Simulation summary

Q: What does DFT (r2SCAN) give for Ir-193 Moessbauer spectrometry of Ba2 Ir1 Mg1 O6 (space group Fm-3m)?
A: The Ir Mössbauer isomer shift with respect to iridium metal is 0.77 mm/s.

Q: What does DFT (r2SCAN) give for Ir-193 Moessbauer spectrometry of Au3 Ba7 Ir1 (space group Cm)?
A: The Ir Mössbauer isomer shift with respect to iridium metal is 2.76 mm/s.

Task: estimate the DFT (r2SCAN) result for Ir-193 Moessbauer spectrometry of Ir1 Pd2 Y8 (space group C2/m).
Answer: Ir Mössbauer isomer shift with respect to iridium metal 2.18 mm/s

Task: estimate the DFT (r2SCAN) result for the 193Ir Mössbauer spectrum of Ir4Zn (space group I4/m).
Answer: Ir Mössbauer isomer shift with respect to iridium metal -0.01 mm/s

Q: What does DFT (r2SCAN) give for Ir-193 Moessbauer spectrometry of Cu2 Ga1 Ir1 (space group F-43m)?
A: The Ir Mössbauer isomer shift with respect to iridium metal is -0.14 mm/s and the quadrupole splitting (QS) at the Ir site is 0.00 mm/s.

Q: What does DFT (r2SCAN) give for Ir-193 Moessbauer spectrometry of Ag1 Ba6 Ir2 (space group P-31m)?
A: The Ir Mössbauer isomer shift with respect to iridium metal is 3.16 mm/s.

Q: What does DFT (r2SCAN) give for the 193Ir Mössbauer spectrum of Ba3IrO6 (space group Fm-3m)?
A: The Ir Mössbauer isomer shift with respect to iridium metal is 1.22 mm/s.

Task: estimate the DFT (r2SCAN) result for Ir-193 Moessbauer spectrometry of Al1 Ir1 Rh6 (space group P4/mmm).
Answer: Ir Mössbauer isomer shift with respect to iridium metal 0.73 mm/s